DFT results

crystal  symmetry  method  result
CaPtGa4  Cmcm  DFT-r2SCAN  ε″ (interband, 0.5 eV) 85; ε″ (interband, 0.75 eV) 63; ε″ (interband, 1 eV) 41; ε″ (interband, 1.25 eV) 29; ε″ (interband, 1.5 eV) 31; ε″ (interband, 2 eV) 21
Rh2PtGa2  P-3m1  DFT-r2SCAN  ε″ (interband, 3 eV) 11; ε″ (interband, 5 eV) 6.7
SrLaAu2  Amm2  DFT-r2SCAN  ε″ (interband, 3 eV) 4.9; ε″ (interband, 5 eV) 5.9
Ti3WCo2  P4/mmm  DFT-r2SCAN  ε″ (interband, 0.5 eV) 51; ε″ (interband, 0.75 eV) 42; ε″ (interband, 1 eV) 31; ε″ (interband, 1.25 eV) 27; ε″ (interband, 1.5 eV) 27; ε″ (interband, 2 eV) 22
Sr2Zn3Al  Fmmm  DFT-r2SCAN  ε″ (interband, 0.5 eV) 86; ε″ (interband, 0.75 eV) 33; ε″ (interband, 1 eV) 28; ε″ (interband, 1.25 eV) 23; ε″ (interband, 1.5 eV) 16; ε″ (interband, 2 eV) 4.3
Sc2HfZn6  P6/mmm  DFT-r2SCAN  ε″ (interband, 3 eV) 9.3; ε″ (interband, 5 eV) 9.7
PdTi2S4  C2/m  DFT-r2SCAN  ε″ (interband, 0.5 eV) 36; ε″ (interband, 0.75 eV) 32; ε″ (interband, 1 eV) 28; ε″ (interband, 1.25 eV) 19; ε″ (interband, 1.5 eV) 14; ε″ (interband, 2 eV) 13
Ba2MgAu3In4  P-4m2  DFT-r2SCAN  ε″ (interband, 3 eV) 9.5; ε″ (interband, 5 eV) 5.2
Ba2PtRhN2  Pmmm  DFT-r2SCAN  ε″ (interband, 0.5 eV) 21; ε″ (interband, 0.75 eV) 11; ε″ (interband, 1 eV) 10; ε″ (interband, 1.25 eV) 4.7; ε″ (interband, 1.5 eV) 4.6; ε″ (interband, 2 eV) 3.8
YAuGa3  I-4m2  DFT-r2SCAN  ε″ (interband, 3 eV) 19; ε″ (interband, 5 eV) 7.9
Lu2NS  P63/mmc  DFT-r2SCAN  ε″ (interband, 0.5 eV) 0.80; ε″ (interband, 0.75 eV) 0.08; ε″ (interband, 1 eV) 0.47; ε″ (interband, 1.25 eV) 1.5; ε″ (interband, 1.5 eV) 4.0; ε″ (interband, 2 eV) 7.3
Sr2Pt4GaAs3  P-4m2  DFT-r2SCAN  ε″ (interband, 0.5 eV) 56; ε″ (interband, 0.75 eV) 42; ε″ (interband, 1 eV) 26; ε″ (interband, 1.25 eV) 18; ε″ (interband, 1.5 eV) 15; ε″ (interband, 2 eV) 13
CrTe2  Cmce  r2SCAN+rVV10  ε″ (interband, 0.5 eV) 22; ε″ (interband, 0.75 eV) 18; ε″ (interband, 1 eV) 13; ε″ (interband, 1.25 eV) 11; ε″ (interband, 1.5 eV) 8.6; ε″ (interband, 2 eV) 7.9
Sc12Cu6Ga  Im-3  DFT-r2SCAN  ε″ (interband, 3 eV) 6.4; ε″ (interband, 5 eV) 8.7
Ca2Pt4ZnSb3  P-4m2  DFT-r2SCAN  ε″ (interband, 3 eV) 8.6; ε″ (interband, 5 eV) 6.3
Sc6AuAl5  Cmmm  DFT-r2SCAN  ε″ (interband, 0.5 eV) 34; ε″ (interband, 0.75 eV) 24; ε″ (interband, 1 eV) 29; ε″ (interband, 1.25 eV) 28; ε″ (interband, 1.5 eV) 29; ε″ (interband, 2 eV) 23